Computed values

With r2SCAN, we obtain for tetragonal calcium iridium zinc silicide CaIr2ZnSi in P4/nmm a density of states at the Fermi level of 0.23 per eV per atom.
Calculations on tetragonal barium gold gallium silicide Ba2Au4Ga3Si in P-4m2 with r2SCAN yield a width of the hyperbolic frequency range of 0.00 eV and a ⟨ε2^inter⟩ (800–2500 nm) of 37.
With r2SCAN, we obtain for Y3PdCu2 in Cmmm a plasma frequency ωp of 4.73 eV, a root-mean-square Fermi velocity of 5.16 ×10⁵ m/s, a ρ0 × λ of 12.3 ×10⁻¹⁶ Ω m², a smallest principal plasma frequency of 4.16 eV, a highest plasma frequency ωp in any direction of 5.19 eV and a ρ × λ (best axis) of 10.3 ×10⁻¹⁶ Ω m².
With HSE06, we obtain for Rb2NaGaF6 in Fm-3m a calculated smallest direct band-gap energy Eg,dir of 8.67 eV and a bandgap calculated with spin–orbit coupling (SOC) of 8.66 eV.